First-principles data

Calculations on an O atom (bonded to 2 Ga and 1 Zn; 2.49 Å from the defect) at interstitial H (charge -1; as a hydroxyl; nearest metals Ga at 2.4 Å, Zn at 2.6 Å, Zn at 2.7 Å, Zn at 3.1 Å and Ga at 3.2 Å) in amorphous GaZnO_x (Ga/Zn = 2/1) with DFT-r2SCAN (remark: not checked against measurements; a learned potential made the glass; metals trap two of the electrons; without the cell's charged background, about 0.2 eV higher per unit of positive charge; with the core hole its sign may differ) yield an initial-state O 1s binding-energy shift (relative to its element's mean in the defect-free film) of -0.04 eV and an initial-state O 1s binding-energy shift (relative to the same atom without the defect) of -0.09 eV.

With DFT-r2SCAN, we obtain for an O atom (bonded to 1 In, 1 Ga and 1 Zn; 2.90 Å from the defect) at an O vacancy with one H 3.9 Å away (charge -1; as H on metal; the missing O was bonded to 2 Ga and 1 Zn; the metals nearest to the vacant site are Ga at 1.3 Å, Ga at 2.1 Å, In at 2.1 Å, Ga at 3.3 Å and Ga at 3.4 Å) in amorphous In-Ga-Zn oxide (In:Ga:Zn = 1:2:1) (remark: not checked against measurements; a learned potential made the glass; metals trap two of the electrons, and in HSE06 such forms are almost never as stable as charge +1; without the cell's charged background, about 0.2 eV higher per unit of positive charge; with the core hole its sign may differ) an initial-state O 1s binding-energy shift (relative to its element's mean in the defect-free film) of 0.21 eV and an initial-state O 1s binding-energy shift (relative to the same atom without the defect) of -0.15 eV.

Calculations on an O atom (bonded to 2 Ga; 3.69 Å from the defect) at an O vacancy holding one H (charge +1; as H on metal; the missing O was bonded to 3 Ga; nearest metals Ga at 1.8 Å, Ga at 2.3 Å, Ga at 3.1 Å, Zn at 3.1 Å and Ga at 3.5 Å) in amorphous GaZnO_x (Ga/Zn = 5/1) with DFT-r2SCAN (remark: not checked against measurements; a learned potential made the glass; without the cell's charged background, about 0.2 eV higher per unit of positive charge; with the core hole its sign may differ) yield an initial-state O 1s binding-energy shift (relative to its element's mean in the defect-free film) of -0.71 eV and an initial-state O 1s binding-energy shift (relative to the same atom without the defect) of 0.08 eV.

With DFT-r2SCAN, we obtain for an O atom (bonded to 1 In and 2 Ga; 2.63 Å from the defect) at interstitial H (charge -1; as H on metal; nearest metals Ga at 1.6 Å, In at 2.3 Å, Ga at 3.0 Å, In at 3.1 Å and Ga at 3.2 Å) in amorphous InGaO_x (In/Ga = 1/5) (remark: not checked against measurements; a learned potential made the glass; usually not the lowest form at this charge; without the cell's charged background, about 0.2 eV higher per unit of positive charge; with the core hole its sign may differ) an initial-state O 1s binding-energy shift (relative to its element's mean in the defect-free film) of 0.09 eV and an initial-state O 1s binding-energy shift (relative to the same atom without the defect) of 0.07 eV.

With DFT-r2SCAN, we obtain for an O atom (bonded to 1 In and 2 Ga; 2.88 Å from the defect) at an O vacancy holding one H (charge +1; as H on metal; the missing O was bonded to 1 Ga and 3 Zn; nearest metals Zn at 1.8 Å, Zn at 2.0 Å, Zn at 2.3 Å, Ga at 2.9 Å and Zn at 3.4 Å) in amorphous In-Ga-Zn oxide (In:Ga:Zn = 2:1:3) (remark: not checked against measurements; a learned potential made the glass; without the cell's charged background, about 0.2 eV higher per unit of positive charge; with the core hole its sign may differ) an initial-state O 1s binding-energy shift (relative to its element's mean in the defect-free film) of -0.02 eV and an initial-state O 1s binding-energy shift (relative to the same atom without the defect) of -0.12 eV.

Calculations on an O atom (bonded to 4 In; 2.66 Å from the defect) at an O vacancy holding two H (charge 0; as two H on metals; the missing O was bonded to 3 In; nearest metals In at 2.1 Å, In at 2.2 Å, In at 2.2 Å, In at 3.0 Å and In at 3.4 Å) in amorphous In-Ga-Zn oxide (In:Ga:Zn = 4:1:1) with DFT-r2SCAN (remark: not checked against measurements; a learned potential made the glass; with the core hole its sign may differ) yield an initial-state O 1s binding-energy shift (relative to its element's mean in the defect-free film) of -0.05 eV and an initial-state O 1s binding-energy shift (relative to the same atom without the defect) of -0.20 eV.

With DFT-r2SCAN, we obtain for an O atom (bonded to 3 In; to 4 In without the defect; 3.25 Å from the defect) at interstitial H (charge +1; as a hydroxyl; nearest metals In at 2.7 Å, In at 2.7 Å, In at 2.8 Å, Ga at 3.1 Å and In at 3.5 Å) in amorphous InGaO_x (In/Ga = 3/1) (remark: not checked against measurements; a learned potential made the glass; without the cell's charged background, about 0.2 eV higher per unit of positive charge; with the core hole its sign may differ) an initial-state O 1s binding-energy shift (relative to its element's mean in the defect-free film) of -0.10 eV and an initial-state O 1s binding-energy shift (relative to the same atom without the defect) of 0.24 eV.

With DFT-r2SCAN, we obtain for an O atom (bonded to 2 In, 1 Ga and 1 Zn; 3.11 Å from the defect) at an O vacancy with one H 2.3 Å away (charge -1; as H on metal; the missing O was bonded to 3 In and 1 Ga; the metals nearest to the vacant site are In at 1.9 Å, In at 1.9 Å, Ga at 2.1 Å, In at 2.6 Å and Ga at 3.6 Å) in InGaZnO4 (amorphous) (remark: not checked against measurements; a learned potential made the glass; it may ionize in a larger cell; metals trap two of the electrons, and in HSE06 such forms are almost never as stable as charge +1; without the cell's charged background, about 0.2 eV higher per unit of positive charge; with the core hole its sign may differ) an initial-state O 1s binding-energy shift (relative to its element's mean in the defect-free film) of 0.52 eV and an initial-state O 1s binding-energy shift (relative to the same atom without the defect) of 0.14 eV.